Formula	Functional	Remark	Result
reaction CH2ClBr(g) + e⁻ → CH2Br⁻(g) + Cl(g)	B2GP-PLYP-D3(BJ)//ωB97X-D3(BJ)	not checked against measurements	thermochemical threshold energy at 0 K 2.49 eV
the gas-phase protolysis BCl3 + H2O2 → BCl2OOH + HCl	transition-state theory with Eckart tunneling on ωB97M-V//ωB97X-D3(BJ)	this method missed its lab check on rates	log10 of the reaction probability per collision (100 °C, high-pressure limit) -11.4; log10 of the reaction probability per collision (200 °C, high-pressure limit) -10.0; log10 of the reaction probability per collision (300 °C, high-pressure limit) -9.0; log10 of the reaction probability per collision (400 °C, high-pressure limit) -8.3